Calculated properties

* O6ReW (space group P4/mmm), using the WMoO6 cell parameters: GGA-PBE mean NN distance 1.906 Å, avg. NN distance at the Re site (6 neighbors) 1.906 Å
* MoCo3 (space group Pm-3m), on the lattice of NbCo3: GGA-PBEsol mean NN distance 2.534 Å, avg. NN distance at the Mo site (12 neighbors) 2.534 Å
* antifluorite CMg2, uniaxial [001] strain of -3.6%, laterally clamped: GGA-PBEsol mean NN distance 2.321 Å, minimum first-shell distance around C 2.321 Å, distance from C to its farthest first-shell neighbor 2.321 Å
* MgO6SnY2 (space group P4/mmm), using the La2MgSnO6 cell parameters: GGA-PBEsol mean NN distance 2.106 Å, avg. NN distance at the Y site (12 neighbors) 2.829 Å
* Co3Ge2SiTi3 (space group P-6), +1.5% biaxial (10-10) strain at constant perpendicular cell length: GGA-PBEsol mean NN distance 2.420 Å, minimum first-shell distance around Si 2.303 Å, distance from Si to its farthest first-shell neighbor 2.594 Å
* InTe, 2D sheet, -2% equibiaxial in-plane strain: GGA-PBE mean NN distance 2.838 Å, thickness t measured between outermost atomic centres 5.687 Å, minimum first-shell distance around In 2.814 Å, distance from In to its farthest first-shell neighbor 2.862 Å
* ordered In0.25Al0.75P (space group Amm2), using the InAl3As4 cell parameters: GGA-PBE mean NN distance 2.495 Å, avg. NN distance at the P site (4 neighbors) 2.531 Å
* S2Se2SnZr, 2D sheet, -0.5% equibiaxial in-plane strain: GGA-PBE mean NN distance 2.628 Å, thickness t measured between outermost atomic centres 3.248 Å, minimum first-shell distance around Zr 2.569 Å, distance from Zr to its farthest first-shell neighbor 2.771 Å
* AgCu5NiPt (space group Pmm2), uniaxial [001] strain of +1.5%, laterally clamped: GGA-PBEsol mean NN distance 2.534 Å, minimum first-shell distance around Ag 2.591 Å, distance from Ag to its farthest first-shell neighbor 2.764 Å
* ordered Ta0.5Nb0.5Co2 (space group P-6m2), +2% biaxial (0001) strain at constant perpendicular cell length: GGA-PBEsol mean NN distance 2.499 Å, minimum first-shell distance around Ta 2.758 Å, distance from Ta to its farthest first-shell neighbor 2.933 Å
* O3PbS (space group P21/m), uniaxial [001] strain of +2%, laterally clamped: GGA-PBEsol mean NN distance 1.749 Å, minimum first-shell distance around S 1.538 Å, distance from S to its farthest first-shell neighbor 1.546 Å
* RuCoNiSi6 (space group Imm2), +4.5% shear strain between [100] and [001]: DFT-LDA mean NN distance 2.307 Å, minimum first-shell distance around Ni 2.314 Å, distance from Ni to its farthest first-shell neighbor 2.337 Å
* Fe (space group I4/mmm), [110]–[001] shear strain: +2.25%: GGA-PBE mean NN distance 2.430 Å, minimum first-shell distance around Fe 2.430 Å, distance from Fe to its farthest first-shell neighbor 2.553 Å
* HfLa2N2Se2 (space group P-6m2), using the La2HfN2S2 cell parameters: r²SCAN mean NN distance 2.468 Å, avg. NN distance at the Se site (4 neighbors) 2.793 Å
* AgCuF4Na (space group Pc), [010]–[001] shear strain: +4.5%: DFT-LDA mean NN distance 1.994 Å, minimum first-shell distance around F 1.881 Å, distance from F to its farthest first-shell neighbor 1.910 Å
* PtS2Se2Zr, 2D sheet, +3.2% equibiaxial in-plane strain: GGA-PBE mean NN distance 2.490 Å, thickness t measured between outermost atomic centres 3.108 Å, minimum first-shell distance around Zr 2.477 Å, distance from Zr to its farthest first-shell neighbor 2.891 Å